Simulation summary

rev-vdW-DF2//r2SCAN+rVV10 predicts that the reaction BCl* → B* + Cl* (decomposition of an adsorbed fragment; the group's Cl moves to a surface Ge atom that is three or more bonds from its site) bridging neighbouring atoms of two dimers in one row (Ge and Ge) on Ge-terminated Si(001)-(2×1), clean apart from the reaction site, with Ge as the top atomic layer (2.36 nm² supercell) (remark: not checked against measurements; the surface rearranged as it relaxed) has a reaction energy of 0.89 eV and a reaction energy (to the product, at the best site found) of 0.66 eV.
optB88-vdW//r2SCAN+rVV10 gives the reaction O-H* + MoOCl4 → O-MoCl4(OH)* on TiN(111), with a full layer of O in the places of the next N, and H on one O in three (0.93 nm² cell) (remark: not checked against measurements) a reaction energy (from the separated reactants to the adsorbed products) of -1.38 eV.
rev-vdW-DF2 gives the reaction Ru(MeCp)2* + H* → Ru(MeCp)* + MeCpH* on Ru(0001) (MeCpH: 1-methylcyclopentadiene) (remark: this method puts whole depositions too far uphill) a reaction energy (each species adsorbed separately) of -1.56 eV.
optB88-vdW//rev-vdW-DF2 predicts that *Si2H6 → *SiH3SiH2 + *H on Rh(111) predosed with chlorine to 6.0 atoms nm⁻² (supercell area of 1.01 nm²) (remark: not checked against measurements; it may split as it lands; a bond is so stretched that an adsorbate may be little more than its pieces; an adsorbed state may be short-lived) has a reaction energy (each species adsorbed separately) of -2.55 eV.